Computed values

At the DFT (r2SCAN) level, the molecular N2 interstitial defect in amorphous GaZnO (Ga/Zn = 2/1) (EF = E_CBM, with respect to N2(g)) (remark: a learned potential made the glass; not checked against measurements; without dispersion) shows a standard deviation over sites beside voids of the formation energy (charge 0) of 0.31 eV.